With ωB97M-V/C-PCM//B3LYP-D4, we obtain for the aqueous oxidation of the Ge-Si bond of Ge(SiH3)3-SiH3 (a cluster model of SiGe) by H2O2 with NH3 (3 further explicit waters, etchant at 1 mol/L, its parts already together, multistep oxidation) (remark: this method missed its lab check; the change with temperature is unreliable; ωB97M-V's barriers for Ge and SiGe are far above those from measured etch rates) a log10 of the Eyring rate per bond in s⁻¹ (80 °C, 1 mol/L of preassociated etchant) of 1.0.
Calculations on the reaction in which ClO⁻ in water oxidizes the silicon–silicon bond of the Si model cluster Si(SiH<sub>3</sub>)<sub>3</sub>-SiH<sub>3</sub> (multistep oxidation in 1 M etchant with 3 extra explicit solvent waters) with PBE0-D3(BJ)/SMD//B3LYP-D4 (remark: this method missed its lab check; the change with temperature is unreliable; only the oxidant's O transfer was searched, and its Cl transfer may be much faster) yield a log10 of the Eyring rate per bond in s⁻¹ (80 °C, 1 mol/L of etchant) of 3.9.
Calculations on the reaction GeH<sub>3</sub>-OH + H2O (Ge–O cleavage, aq) (neat H₂O, associative path, 3 added explicit H₂O) with LC-ωPBE-D3(BJ)/SMD//B3LYP-D4 (remark: this method missed its lab check; the change with temperature is unreliable) yield a log10 of the Eyring rate per bond in s⁻¹ (80 °C, in pure water) of -2.9 and a log10 of the Eyring rate per bond in s⁻¹ (160 °C, in pure water) of -1.4.
With LC-ωPBE-D3(BJ)/SMD//B3LYP-D4, we obtain for the aqueous cleavage of the Si-N bond of Si(NHSiH3)(NH2)2-NH2 (a cluster model of silicon nitride) by HF2⁻ with NH4⁺ (3 further explicit waters, etchant at 1 mol/L, its parts already together, associative path) (remark: this method missed its lab check; the change with temperature is unreliable; ωB97M-V's Si-N barriers are far below those from measured etch rates) a log10 of the Eyring rate per bond in s⁻¹ (80 °C, 1 mol/L of preassociated etchant) of 8.3.
Calculations on Ti-O bond cleavage in Ti(OH)<sub>3</sub>-OTi(OH)<sub>3</sub> by (COOH)2(aq), with Ti(OH)<sub>3</sub>-OTi(OH)<sub>3</sub> as a model cluster for TiO<sub>2</sub> (3 additional explicit H₂O, etchant at 1 mol L⁻¹, path starting with binding of the new group at the metal center) with LC-ωPBE-D3(BJ)/SMD//B3LYP-D4 (remark: this method missed its lab check; the change with temperature is unreliable; the metal has fewer neighbors than in many solids, so may react far more easily than its film; the metal may hold too few waters; ωB97M-V's barriers on metals are below measured ones; forms with a further bridge, which can be much lower, were left out) yield a log10 of the Eyring rate per bond in s⁻¹ (80 °C, 1 mol/L of etchant) of 5.4.
With ωB97M-V/C-PCM//B3LYP-D4, we obtain for GeH<sub>2</sub>(OH)-SiH<sub>3</sub> + NH<sub>4</sub>⁺/F⁻ (aqueous Ge–Si cleavage, SiGe cluster model) (associative reaction path, 1 M etchant as a preformed complex, 3 added explicit waters) (remark: this method missed its lab check; the change with temperature is unreliable; ωB97M-V's barriers for Ge and SiGe are far above those from measured etch rates) a log10 of the Eyring rate per bond in s⁻¹ (80 °C, 1 mol/L of preassociated etchant) of -8.8.
Calculations on the cleavage of the Si–O bond in the Sn silicate model cluster Si(OH)<sub>3</sub>-OSn(OH)<sub>3</sub> by aqueous HF (1 M etchant, 3 more waters treated explicitly, associative channel) with PBE0-D3(BJ)/SMD//B3LYP-D4 (remark: this method missed its lab check; the change with temperature is unreliable; the metal has fewer neighbors than in many solids, so may react far more easily than its film; the metal may hold too few waters; forms with a further bridge, which can be much lower, were left out) yield a log10 of the Eyring rate per bond in s⁻¹ (80 °C, 1 mol/L of etchant) of 5.7.
Calculations on the Si(OH)<sub>3</sub>-CF<sub>3</sub> cluster (modelling a low-k film, as deposited or after a plasma) undergoing Si-C bond cleavage by OH⁻ in water (1 M etchant, 3 more waters treated explicitly, associative channel) with LC-ωPBE-D3(BJ)/SMD//B3LYP-D4 (remark: this method missed its lab check; the change with temperature is unreliable) yield a log10 of the Eyring rate per bond in s⁻¹ (80 °C, 1 mol/L of etchant) of 5.0.
With ωB97M-V/C-PCM//B3LYP-D4, we obtain for the cleavage of the Ti–O bond by aqueous F⁻ in the Ti(OH)<sub>3</sub>-OTi(OH)<sub>3</sub> cluster model of TiO<sub>2</sub> (6 additional explicit H₂O, etchant at 1 mol L⁻¹, path starting with binding of the new group at the metal center) (remark: this method missed its lab check; the change with temperature is unreliable; the metal has fewer neighbors than in many solids, so may react far more easily than its film; the metal may hold too few waters; ωB97M-V's barriers on metals are below measured ones; forms with a further bridge, which can be much lower, were left out) a log10 of the Eyring rate per bond in s⁻¹ (80 °C, 1 mol/L of etchant) of 7.3.
With LC-ωPBE-D3(BJ)/SMD//B3LYP-D4, we obtain for the NH<sub>3</sub>-aided aqueous reaction of water with the WO<sub>3</sub> model cluster WO<sub>2</sub>(OH)-OWO<sub>2</sub>OH that breaks the W–O bond (with 3 extra water molecules treated explicitly, 1 mol L⁻¹ etchant, via hydrolysis) (remark: this method missed its lab check; the change with temperature is unreliable; the vibrations don't confirm a saddle; the metal has fewer neighbors than in many solids, so may react far more easily than its film; the metal may hold too few waters; ωB97M-V's barriers on metals are below measured ones; forms with a further bridge, which can be much lower, were left out) a log10 of the Eyring rate per bond in s⁻¹ (80 °C, 1 mol/L of etchant) of 6.2.
Calculations on the aqueous cleavage of the Zr-O bond of ZrF3-OSi(OH)3 (a cluster model of a silicate of Zr) by HCl (3 further explicit waters, etchant at 1 mol/L, its parts already together, a path on which the metal first binds the new group) with LC-ωPBE-D3(BJ)/SMD//B3LYP-D4 (remark: this method missed its lab check; the change with temperature is unreliable; the metal has fewer neighbors than in many solids, so may react far more easily than its film; the metal may hold too few waters; ωB97M-V's barriers on metals are below measured ones; forms with a further bridge, which can be much lower, were left out) yield a log10 of the Eyring rate per bond in s⁻¹ (80 °C, 1 mol/L of preassociated etchant) of 6.4.
Calculations on Ga-N bond breaking by HF<sub>2</sub>⁻(aq) in GaN modeled as a Ga(NH<sub>2</sub>)<sub>2</sub>(NH<sub>3</sub>)-NHGa(NH<sub>2</sub>)<sub>2</sub>(NH<sub>3</sub>) cluster (3 additional explicit H₂O, etchant at 1 mol L⁻¹, path starting with binding of the new group at the metal center) with LC-ωPBE-D3(BJ)/SMD//B3LYP-D4 (remark: this method missed its lab check; the change with temperature is unreliable; the metal has fewer neighbors than in many solids, so may react far more easily than its film; the metal may hold too few waters; ωB97M-V's barriers on metals are below measured ones; forms with a further bridge, which can be much lower, were left out) yield a log10 of the Eyring rate per bond in s⁻¹ (80 °C, 1 mol/L of etchant) of 4.6.
Calculations on the aqueous cleavage of the B-O bond of [B(OH)F2-OSiH3]⁻ (a cluster model of borosilicate glass) by HF with H3O⁺ (dissociative pathway, +3 explicit H2O, 1 M etchant preassociated) with ωB97M-V/C-PCM//B3LYP-D4 (remark: this method missed its lab check; the change with temperature is unreliable) yield a log10 of the Eyring rate per bond in s⁻¹ (80 °C, 1 mol/L of preassociated etchant) of 5.4.
Calculations on the aqueous oxidation of the Ge-H bond of Ge(GeH3)3-H (a cluster model of germanium) by ClO⁻ (3 further explicit waters, etchant at 1 mol/L, one-step oxidation) with LC-ωPBE-D3(BJ)/SMD//B3LYP-D4 (remark: this method missed its lab check; the change with temperature is unreliable; B3LYP-D4 and ωB97M-V disagree, so the saddle may be misplaced; only the oxidant's O transfer was searched, and its Cl transfer may be much faster; ωB97M-V's barriers for Ge and SiGe are far above those from measured etch rates) yield a log10 of the Eyring rate per bond in s⁻¹ (80 °C, 1 mol/L of etchant) of -7.6.
Calculations on the Si–N bond-breaking reaction between OH⁻ and a cluster mimicking silicon nitride (SiF<sub>3</sub>-NHSiH<sub>3</sub>) under aqueous conditions (without additional explicit water molecules, etchant 1 mol L⁻¹, associative route) with LC-ωPBE-D3(BJ)/SMD//B3LYP-D4 (remark: this method missed its lab check; the change with temperature is unreliable; with so few waters the barrier may be far off; ωB97M-V's Si-N barriers are far below those from measured etch rates) yield a log10 of the Eyring rate per bond in s⁻¹ (80 °C, 1 mol/L of etchant) of -4.3.
Calculations on the aqueous oxidation of the Si-Si bond of Si(SiH3)F2-SiH3 (a cluster model of silicon) by H2O2 (1 further explicit water, etchant at 1 mol/L, multistep oxidation) with LC-ωPBE-D3(BJ)/SMD//B3LYP-D4 (remark: this method missed its lab check; the change with temperature is unreliable) yield a log10 of the Eyring rate per bond in s⁻¹ (80 °C, 1 mol/L of etchant) of -3.9.
With PBE0-D3(BJ)/SMD//B3LYP-D4, we obtain for acid hydrolysis of the Si-C bond of SiF<sub>3</sub>-C<sub>6</sub>H<sub>5</sub> by H<sub>3</sub>O⁺ in water (cluster model of an as-deposited or plasma-treated low-k film) (1 M etchant, 3 more waters treated explicitly, associative channel) (remark: this method missed its lab check; the change with temperature is unreliable; probably too high, as the hydronium must stay beside the bond) a log10 of the Eyring rate per bond in s⁻¹ (80 °C, 1 mol/L of etchant) of -9.8 and a log10 of the Eyring rate per bond in s⁻¹ (160 °C, 1 mol/L of etchant) of -7.6.
With PBE0-D3(BJ)/SMD//B3LYP-D4, we obtain for the splitting of the silicon model compound Si(OH)<sub>3</sub>-SiH<sub>2</sub>SiH<sub>3</sub> at the Si-Si bond by the OH⁻ anion in water (1 M etchant, 3 more waters treated explicitly, associative channel) (remark: this method missed its lab check; the change with temperature is unreliable) a log10 of the Eyring rate per bond in s⁻¹ (80 °C, 1 mol/L of etchant) of 4.5.
With ωB97M-V/C-PCM//B3LYP-D4, we obtain for the NH<sub>3</sub>-aided aqueous reaction of water with the SiGe model cluster Si(GeH<sub>3</sub>)<sub>3</sub>-GeH<sub>3</sub> that breaks the Si–Ge bond (1 M etchant, 3 more waters treated explicitly, associative channel) (remark: this method missed its lab check; the change with temperature is unreliable; ωB97M-V's barriers for Ge and SiGe are far above those from measured etch rates) a log10 of the Eyring rate per bond in s⁻¹ (80 °C, 1 mol/L of etchant) of -2.0.
Calculations on the aqueous oxidation of the Si-H bond of Si(SiH3)F2-H (a cluster model of silicon) by peracetic acid with HF (3 further explicit waters, etchant at 1 mol/L, its parts already together, multistep oxidation) with r2SCAN-D4/SMD//B3LYP-D4 (remark: this method missed its lab check; the change with temperature is unreliable) yield a log10 of the Eyring rate per bond in s⁻¹ (80 °C, 1 mol/L of preassociated etchant) of 7.4.
Calculations on the aqueous cleavage of the Ge-O bond of Ge(OH)3-OH by H2O2 (keeping its O-O bond) (3 further explicit waters, etchant at 1 mol/L, associative path) with r2SCAN-D4/SMD//B3LYP-D4 (remark: this method missed its lab check; the change with temperature is unreliable) yield a log10 of the Eyring rate per bond in s⁻¹ (80 °C, 1 mol/L of etchant) of 5.6.
Calculations on the aqueous cleavage of the Si-Si bond of SiH(OSiH3)2-SiH3 (a cluster model of silicon's native oxide) by HF with H3O⁺ (associative reaction path, 1 M etchant as a preformed complex, 3 added explicit waters) with LC-ωPBE-D3(BJ)/SMD//B3LYP-D4 (remark: this method missed its lab check; the change with temperature is unreliable) yield a log10 of the Eyring rate per bond in s⁻¹ (80 °C, 1 mol/L of preassociated etchant) of -8.5.
With ωB97M-V/C-PCM//B3LYP-D4, we obtain for aqueous-phase scission of the germanium–silicon bond in Ge(OH)F<sub>2</sub>-SiH<sub>3</sub> (a molecular model for SiGe) by HF (1 M etchant, 3 more waters treated explicitly, associative channel) (remark: this method missed its lab check; the change with temperature is unreliable; ωB97M-V's barriers for Ge and SiGe are far above those from measured etch rates) a log10 of the Eyring rate per bond in s⁻¹ (80 °C, 1 mol/L of etchant) of -17.4.
Calculations on OH⁻ attack on cluster-modeled low-k organosilicate (Si(OH)<sub>3</sub>-CH<sub>3</sub>) in water with Si-C bond rupture (1 extra explicit H2O, etchant concentration 1 mol/L, stepwise via adduct) with DLPNO-CCSD(T)/CBS//B3LYP-D4 plus ωB97M-V/SMD solvation (remark: this method missed its lab check; the change with temperature is unreliable; B3LYP-D4 and ωB97M-V disagree, so the saddle may be misplaced; with so few waters the barrier may be far off) yield a log10 of the Eyring rate per bond in s⁻¹ (80 °C, 1 mol/L of etchant) of -3.9.